Simulation summary

Compound, Space group, System, Functional, Result, measured
rhombohedral SbAlSe3, "R3m, #160", -, optB86b-vdW, lowest optical phonon frequency at Γ (imaginary shown as negative) 54.88 1/cm, -
tetragonal KNaMg2P2, "P4mm, #99", -, DFT (PBEsol), lowest optical phonon frequency at Γ (imaginary shown as negative) 97.65 1/cm; isotropic average of the lattice thermal conductivity tensor at 300 K 1.750 W/(m·K); κ_lat ⊥ c at 300 K 2.228 W/(m·K); c-axis component of the lattice thermal conductivity tensor at 300 K 0.794 W/(m·K); average κ_L at 300 K (isotopically pure) 1.771 W/(m·K), -
trigonal AlBNP, "P3m1, #156", -3% uniaxial strain parallel to [1-100], DFT (PBEsol), lowest optical phonon frequency at Γ (imaginary shown as negative) 175.6 1/cm; isotropic average of the lattice thermal conductivity tensor at 300 K 209.6 W/(m·K); κ_lat ⊥ c at 300 K 250.5 W/(m·K); c-axis component of the lattice thermal conductivity tensor at 300 K 127.7 W/(m·K); average κ_L at 300 K (isotopically pure) 214.4 W/(m·K), -
TiSi3C4, P3m1, -, PET-OMAD-S (machine-learned potential), lowest optical phonon frequency at Γ (imaginary shown as negative) 115.8 1/cm; isotropic average of the lattice thermal conductivity tensor at 300 K 139.0 W/(m·K); κ_lat ⊥ c at 300 K 176.9 W/(m·K); c-axis component of the lattice thermal conductivity tensor at 300 K 63.26 W/(m·K); average κ_L at 300 K (isotopically pure) 156.7 W/(m·K), -
monoclinic W2MoS6, "Cm, #8", "under biaxial strain of +2.4% in the (001) plane, other dimensions fixed", r²SCAN+D3(BJ), lowest optical phonon frequency at Γ (imaginary shown as negative) 110.9 1/cm, -
O, Cmcm, at 6 GPa, HSE06+D3, lowest optical phonon frequency at Γ (imaginary shown as negative) 124.7 1/cm, -
trigonal Ru5Ge, "P-3m1, #164", -, r2SCAN meta-GGA, lowest optical phonon frequency at Γ (imaginary shown as negative) -113.4 1/cm, -
CGe4Si, P3m1, -, GFN1-xTB (tight binding), lowest optical phonon frequency at Γ (imaginary shown as negative) 48.08 1/cm, -
zinc-blende CdS, F-43m, +1% uniaxial strain along [001], DFT (PBEsol), lowest optical phonon frequency at Γ (imaginary shown as negative) 231.0 1/cm; isotropic average of the lattice thermal conductivity tensor at 300 K 15.77 W/(m·K); κ_lat ⊥ c at 300 K 15.65 W/(m·K); c-axis component of the lattice thermal conductivity tensor at 300 K 16.00 W/(m·K); average κ_L at 300 K (isotopically pure) 16.62 W/(m·K), "unstrained CdS (P63mc): thermal conductivity = 0.2 W/(cm K) (300 K); unstrained CdS (greenockite, P63mc): thermal conductivity = 14 W/(m K) (in the basal plane); unstrained CdS (wurtzite, P63mc): thermal conductivity = 20 W/(m K) (along c)"
trigonal WSiGe, "P3212, #153", -, HSE06 hybrid DFT, lowest optical phonon frequency at Γ (imaginary shown as negative) 133.7 1/cm, -
tetragonal ZrMoN, "P4/nmm, #129", -, DFT (PBEsol), lowest optical phonon frequency at Γ (imaginary shown as negative) 135.9 1/cm, -
trigonal In2AlAsSb2, "P3m1, #156", biaxially strained by -1% in the (0001) plane, r2SCAN meta-GGA, lowest optical phonon frequency at Γ (imaginary shown as negative) 25.42 1/cm, -